Calculations on Cs₃BaH₅ (cesium barium hydride) [P3̄m1] with DFT (LDA) yield a net magnetization of 0.00 μ_B/atom. With our DFT code (PBE), we obtain for Rh3In/Os(0001) at +2% strain, 110 °C, 10000 Pa (remark: counted from water less hydrogen) a ΔE_O of 0.95 eV. Calculations on the (001) surface of Ba5Si3 [I4/mcm] with r2SCAN+rVV10 yield a surface energy of 0.63 J/m². Calculations on (NH₄)₂Zn₂P₆O₁₈·8H₂O [P1̄] with r2SCAN+rVV10 yield a net magnetization of 0.00 μ_B/atom. With DFT-r2SCAN, we obtain for RuIr₂Zn intermetallic [I4̄m2] an atomic volume of 13.8 A^3/atom. Calculations on BaMgSbF [P4/nmm] with r2SCAN+rVV10 yield a net magnetization of 0.00 μ_B/atom. With RPBE, we obtain for a (111)-oriented surface of tetragonal CuMnAs an energy of hydrogen adsorption with the revised Perdew–Burke–Ernzerhof (RPBE) functional of -0.28 eV. Calculations on ScBe₃AlC₃ (scandium beryllium aluminum carbide) [R3m] with DFT-HSE06 yield a HSE06 bulk modulus of 192 GPa, a shear modulus calculated with the HSE06 hybrid functional of 173 GPa and an E (HSE06) of 398 GPa. Calculations on threefold vacancy beside Ti and Mg in HfO2 at Δμ(O) = −4 eV with VASP (PBEsol, Makov-Payne) yield an adiabatic detrapping energy of the first captured electron of 0.922 eV, a defect correlation energy U of 0.538 eV and a binding energy (BE) of 2.29 eV. With DFT-r2SCAN, we obtain for LaThAl3 [Cmcm] a ΔEf of -0.44 eV atom⁻¹. Calculations on a (311)-oriented surface of C15 Laves phase V₂Ta with DFT-r2SCAN yield a surface energy of 2.87 J/m². With DFT-PBE, we obtain for a (100)-oriented surface of BaRhGe₃ (barium rhodium germanide) [I4mm] a work function of 3.53 eV. With BEEF-vdW, we obtain for Nd3Lu4Mg13 [P4mm] (compare: mixture) an E_f (BEEF-vdW) of -0.068 eV atom⁻¹, a BEEF-vdW ensemble standard deviation of the formation energy of 0.016 eV atom⁻¹, an uncertainty in the energy above the competing-phase mixture of 13 meV/atom and a fraction of the ensemble in which it is lower in energy than the mixture of competing phases of 7 %. Calculations on SrB₄O₇ [Pmn2₁] with DFT-r2SCAN yield a r2SCAN-calculated ε_inf of 3.03. With DFT-r2SCAN, we obtain for GaAl2RhO6 [R-3] an atomic volume of 9.3 A^3/atom. With DFT-r2SCAN, we obtain for LaNi4Cu [P-6m2] a largest atomic magnetic moment of 0.34 Bohr magnetons, a volume magnetization μ0M of 0.14 T, an unsigned degree of spin polarisation at EF of 55 % and an energy of the lowest non-ferromagnetic order relative to the ferromagnetic state of 14 meV per magnetic atom. Calculations on TlCu3Se2 [C2/m] (element: Cu, temperature: 600, vacancies: 0) with PET-MAD, by classical dynamics (remark: the mean slope of a curved Arrhenius plot) yield a Cu diffusion activation energy Ea (defect-free crystal, universal MLIP MD) of 0.50 eV. Calculations on a (110)-oriented surface of half-Heusler BiPdY with DFT-r2SCAN yield a surface energy of 1.12 J/m². Calculations on the (10-10) surface of ZnO [P63mc] with learned potential, on a structure that it relaxed and DFT didn't yield an energy of adsorption of OH from a machine-learning force field (MLFF) at the MLFF-relaxed geometry of 1.61 eV. With optB86b-vdW, we obtain for ZrTeSe [P2₁/m] an atomic volume of 28.0 A^3/atom. With DFT-r2SCAN, we obtain for LaScSe3 [Pnma] a density ρ of 5.39 g/cm3, an energy above the lowest-energy combination of other phases of -10 meV/atom and a cohesive energy (E_coh) of 5.29 eV atom⁻¹. With r2SCAN+rVV10, we obtain for a (401)-oriented surface of Li₈HgCd₃Cl₁₆ (lithium mercury cadmium chloride) [Pmmm] a CBM depth below vacuum (semi-local functional) of 3.59 eV and an ionisation potential from a semi-local functional of 7.07 eV. Calculations on ScGa₂AlO₆ (scandium gallium aluminum oxide) [Pna2₁] with DFT-HSE06 yield a calculated minimum direct band gap of 5.59 eV and a calculated fundamental gap including spin–orbit effects of 5.58 eV. Calculations on TlCu₅Se₃ (thallium copper selenide) [P1] with DFT-r2SCAN yield a net magnetization of 0.00 μ_B/atom.